| crystal | space group | method | remark | result |
|---|---|---|---|---|
| LaPt | Cmcm | r2SCAN + Boltzmann transport | this method missed its lab check | a-axis phonon-limited resistivity at 673 K 45.3 uOhm cm; electron-phonon resistivity at 673 K along [010] 58.7 uOhm cm; electron-phonon resistivity at 673 K along [001] 32.8 uOhm cm; direction-averaged phonon-limited resistivity at 673 K 43.1 uOhm cm |
| hexagonal ReB2 | P63/mmc | r2SCAN with spin–orbit coupling + Boltzmann transport | the same calculation in r2SCAN missed its lab check | a-axis phonon-limited resistivity at 673 K 35.5 uOhm cm; electron-phonon resistivity at 673 K along [001] 8.93 uOhm cm; direction-averaged phonon-limited resistivity at 673 K 17.8 uOhm cm |